Crystal; Symmetry; System; Theory; Remark; Highest stable q [e]
monoclinic HfO2; P21/c; Ba on Hf's site next to Sr on Hf's site; HSE06; "the host may rearrange around Ba_Hf–Sr_Hf(0); shallow levels aren't counted"; 0